First-principles data

| Crystal | Symmetry | Case | Method | Core-level binding energy referenced to the Fermi level [eV] | Core-electron binding energy shift (ΔCEBE) [eV] | Initial-state contribution to the core-level shift [eV] | Screening contribution to the core-level shift [eV] |
|---|---|---|---|---|---|---|---|
| Hf2Ge | I4/mcm | Hf(4f) photoemission peak, reference: hafnium, in space group 194 | r2SCAN | 14.01 | -0.19 | -0.28 | 0.09 |
| ordered TiGe1.5Si0.5 | C2221 | Ti(2p) photoemission peak, reference: titanium, in space group 194 | r2SCAN | 453.75 | -0.05 | -0.14 | 0.09 |